Simulation summary

GeO (P212121)
functional: HSE06
calculated energy band gap: 1.64 eV

ScOF (P21/c, no. 14)
functional: GW (G0W0 from r2SCAN)
calculated energy band gap: 7.78 eV

GeNb3(PO4)6 (R3, no. 146)
functional: HSE06
calculated energy band gap: 0.65 eV

FeGa2(PO4)3 (C2, no. 5)
functional: r2SCAN+U
calculated energy band gap: 3.31 eV

Ni3(PO4)2 (P21/c)
functional: HSE06
calculated energy band gap: 4.68 eV

Fe4CoAl (P4/mmm)
functional: r²SCAN
calculated energy band gap: 0.00 eV

LiYSeS (R3m, no. 160)
functional: HSE06
calculated energy band gap: 2.66 eV

CoIrSb2 (P-3m1)
functional: HSE06
calculated energy band gap: 0.00 eV

In2UBr4Cl2 (C2/m, no. 12)
functional: r2SCAN+U
calculated energy band gap: 1.71 eV

HgCd3Te4 (P-4m2)
functional: GW (G0W0 from r2SCAN)
calculated energy band gap: 1.22 eV
experimental value: Cd0.75Hg0.25Te (alloy, F-43m): optical gap 1.03 eV (film, electrodeposited, annealed at 300 C, optical absorption)

Pd7Al2Si2 (Imm2, no. 44)
functional: r²SCAN
calculated energy band gap: 0.00 eV

MnSc2O4 (Fd-3m, no. 227)
functional: HSE06
calculated energy band gap: 4.61 eV